Computed values

Calculations on the (101) surface of L10 FePt in P4/mmm with DFT-r2SCAN yield a surface energy σ of 1.9 J/m2.
Calculations on TiSn₇O₁₆ in Immm with DFT-r2SCAN yield a net magnetization of 0.0 μB/atom.